La2BaO4 in Fd-3m, N substitutional on O (N_O) by the study of a defect (r2SCAN, against HSE06's band edges) → formation energy of the defect with the Fermi level at mid-gap, under growth conditions that favour it 1.50 eV